First-principles data

Compound, Space group, Case, Functional, Remark, Result
hexagonal MoC, "P-6m2, No. 187", "vacancy-mediated migration of Ir, substituting for Mo, as a complex with a vacant Mo site", RPBE on r²SCAN geometries, not checked against measurements; activation energies built on it missed their lab check, "migration barrier Em (∥ [001]) 3.40 eV; upper bound on the barrier to 3D long-range migration, Em 3.67 eV; E_saddle,max (solute hops) − E_min (solute–vacancy pair) 1.68 eV"
cubic ZnS, -, "diffusion of the Be_Zn-V_Zn complex, path: the lowest for long-range travel, charge -2", DFT (PBEsol), not checked against measurements, "activation energy for migration 1.65 eV; migration volume (positive if pressure raises the barrier) 3.8 Å3; strain derivative of the migration barrier for biaxial strain in the (001) plane (tensile positive), minimum over orientations -56 meV/%; rate of change of the diffusion barrier with equibiaxial tensile strain in the (001) plane, highest value over orientations 31 meV/%; lowest (signed) strain coefficient of the migration energy among orientations, under uniaxial tension along [110] -41 meV/%; max. dE_m/dε over orientations (uniaxial stress ∥ [110], tensile ε > 0) 31 meV/%"
MoSi2, I4/mmm, Mo-Si divacancy, DFT (PBEsol), the same calculation in r2SCAN missed its lab check on diffusion in compounds; a lower path may exist, activation energy for migration within the ab plane 3.77 eV; Em (⊥ c) from the lowest metastable minimum on the path 3.45 eV; c-axis migration barrier 4.73 eV
diffusion of the O interstitial or interstitialcy along the (0001) twin boundary in WC-type TaN, -, -, DFT (PBEsol), not checked against measurements, "[11-20] migration barrier 4.10 eV; [-1100] migration barrier 4.10 eV; lowest activation energy for migration along the boundary minus that in the bulk 0.50 eV; migration barrier in the easiest direction minus the bulk's, plus the segregation energy 0.62 eV"
diffusion of the pair of substitutional P and a vacancy on Ni sites along the coincidence interface of NiAl(110) with Si-terminated 3C-SiC(111), -, "10:14 surface unit cells, twist angle 10.9°, in-plane strain in SiC of 1.4% and -0.6%", r2SCAN meta-GGA, this method missed its lab check; an idealized interface, [001] migration barrier 3.20 eV
tetragonal TiAlN2, "I41/amd, No. 141", "vacancy-mediated migration of Bi, ordered alloy, substitutional on the N site, paired with a N vacancy", PBEsol on r²SCAN geometries, not checked against measurements; activation energies built on it missed their lab check, "activation energy for migration within the (001) plane 3.45 eV; upper bound on the barrier to 3D long-range migration, Em 3.49 eV; E_saddle,max (solute hops) − E_min (solute–vacancy pair) 2.39 eV"
ZrSi2, Cmcm, "Cd migration by the interstitial mechanism, axes c < a < b", optB86b-vdW on r²SCAN geometries, not checked against measurements, "migration barrier Em (∥ [001]) 1.05 eV; activation energy for migration within the (010) plane 1.08 eV; upper bound on the barrier to 3D long-range migration, Em 3.33 eV; solution energy at the highest saddle point, relative to bulk Cd 4.88 eV"
tetragonal Ta4N3, "I4/mmm, No. 139", "interstitial Cd diffusion, NaCl-derived structure with ordered structural vacancies", optB86b-vdW on r²SCAN geometries, not checked against measurements, "activation energy for migration within the (001) plane 3.91 eV; upper bound on the barrier to 3D long-range migration, Em 5.51 eV; solution energy at the highest saddle point, relative to bulk Cd 11.70 eV"
cubic Ni3Si, "Pm-3m, No. 221", interstitial Pt diffusion, RPBE on r²SCAN geometries, not checked against measurements, "3D migration barrier 1.22 eV; solution energy at the highest saddle point, relative to bulk Pt 4.33 eV"
trigonal V2N, "P-31m, No. 162", "vacancy-mediated migration of Na, substituting for V, as a complex with a vacant V site", PBEsol on r²SCAN geometries, not checked against measurements; activation energies built on it missed their lab check, "3D migration barrier 3.32 eV; E_saddle,max (solute hops) − E_min (solute–vacancy pair) 1.62 eV"
PtAl2, Fm-3m, "Ni migration by the vacancy mechanism, on Al's site, paired with a vacancy of Al", RPBE on r²SCAN geometries, not checked against measurements; activation energies built on it missed their lab check, "migration barrier Em (∥ [110]) 1.06 eV; upper bound on the barrier to 3D long-range migration, Em 1.15 eV; E_saddle,max (solute hops) − E_min (solute–vacancy pair) 1.06 eV"
ZrSiO4, I41/amd, "F migration by the vacancy mechanism, path: the lowest for long-range travel, on O's site, paired with a vacancy of O, charge +1", DD-r²SCAN, not checked against measurements, activation energy for migration 4.44 eV